With DFT (PBEsol), we obtain for HgPdCs2Br6 (No. 139) a V/N of 32.9 Å^3/atom.
With GFN1-xTB (tight binding), we obtain for NiNb7 (No. 166) a V/N of 18.6 Å^3/atom.
With vdW-DF3-opt1, we obtain for Al5In2As6Sb (No. 160) a V/N of 25.3 Å^3/atom.
Calculations on C2I4O2Pt2 (No. 15) (at 1 GPa) with MACE-MPA-0+D3(BJ) (machine-learned potential) yield a V/N of 25.0 Å^3/atom.